Calculated properties

* ordered Mg0.4Cd0.6S0.2Te0.8 (R3m, #160): PET-OMAD-S (machine-learned potential) elastic stiffness c44 11.09 GPa, Poisson's ratio (Hill) 0.353, longitudinal wave speed cL in a polycrystal 3.458 km s⁻¹, aggregate shear-wave velocity VS 1.646 km s⁻¹, Debye temperature from elastic constants 174.3 K
* Hf2WAg (P4/mmm): PET-MAD-S 1.6 (machine-learned potential) elastic stiffness c44 73.44 GPa, Poisson's ratio (Hill) 0.313, longitudinal wave speed cL in a polycrystal 3.776 km s⁻¹, aggregate shear-wave velocity VS 1.970 km s⁻¹, Debye temperature from elastic constants 245.8 K
* ordered Cd0.75Hg0.25S0.25Te0.75 (R3m, #160): PBEsol elastic stiffness c44 12.51 GPa, Poisson's ratio (Hill) 0.355, longitudinal wave speed cL in a polycrystal 3.187 km s⁻¹, aggregate shear-wave velocity VS 1.512 km s⁻¹, Debye temperature from elastic constants 159.9 K
* SrZnAsH (P3m1, #156): MACE-MPA-0+D3(BJ) (machine-learned potential) elastic stiffness c44 44.01 GPa, Poisson's ratio (Hill) 0.204, longitudinal wave speed cL in a polycrystal 4.320 km s⁻¹, aggregate shear-wave velocity VS 2.633 km s⁻¹, Debye temperature from elastic constants 331.1 K
* Ba4SbTe2Cl (I4/mmm): PET-MAD-S 1.6 (machine-learned potential) elastic stiffness c44 12.05 GPa, Poisson's ratio (Hill) 0.237, longitudinal wave speed cL in a polycrystal 3.291 km s⁻¹, aggregate shear-wave velocity VS 1.931 km s⁻¹, Debye temperature from elastic constants 182.8 K
* Pt3Au2Cu (P-3m1, #164): MACE-MPA-0 (machine-learned potential) elastic stiffness c44 28.49 GPa, Poisson's ratio (Hill) 0.387, longitudinal wave speed cL in a polycrystal 3.817 km s⁻¹, aggregate shear-wave velocity VS 1.639 km s⁻¹, Debye temperature from elastic constants 219.7 K
* LuAu4 (I4/mmm, #139): PET-OMAD-S (machine-learned potential) elastic stiffness c44 37.11 GPa, Poisson's ratio (Hill) 0.399, longitudinal wave speed cL in a polycrystal 3.133 km s⁻¹, aggregate shear-wave velocity VS 1.287 km s⁻¹, Debye temperature from elastic constants 161.4 K
* ordered In0.2Ga0.8P0.6As0.4 (I-4m2, #119): GFN1-xTB (tight binding) elastic stiffness c44 34.92 GPa, Poisson's ratio (Hill) 0.298, calculated Vickers hardness (empirical relation) 4.612 GPa, longitudinal wave speed cL in a polycrystal 4.857 km s⁻¹, aggregate shear-wave velocity VS 2.607 km s⁻¹, Debye temperature from elastic constants 302.5 K
* PdGeTe (F-43m): PBEsol elastic stiffness c44 20.01 GPa, free-carrier plasma energy averaged over all directions 2.610 eV, ρ0λ averaged over transport directions 45.76 10⁻¹⁶ Ω m², Poisson's ratio (Hill) 0.388, longitudinal wave speed cL in a polycrystal 4.024 km s⁻¹, aggregate shear-wave velocity VS 1.723 km s⁻¹
* CaRh3GaGe (P-6m2, #187): PET-MAD-S 1.6 (machine-learned potential) elastic stiffness c44 78.70 GPa, Poisson's ratio (Hill) 0.273, longitudinal wave speed cL in a polycrystal 5.483 km s⁻¹, aggregate shear-wave velocity VS 3.066 km s⁻¹, Debye temperature from elastic constants 394.2 K
* ordered HgS0.8Te0.2 (R3m, #160): PBEsol elastic stiffness c44 11.72 GPa, Poisson's ratio (Hill) 0.379, longitudinal wave speed cL in a polycrystal 3.086 km s⁻¹, aggregate shear-wave velocity VS 1.362 km s⁻¹, Debye temperature from elastic constants 152.5 K
* Ir3NiSi2 (P-4m2, #115): PET-OMat-S (machine-learned potential) elastic stiffness c44 38.84 GPa, Poisson's ratio (Hill) 0.374, longitudinal wave speed cL in a polycrystal 4.826 km s⁻¹, aggregate shear-wave velocity VS 2.164 km s⁻¹, Debye temperature from elastic constants 298.1 K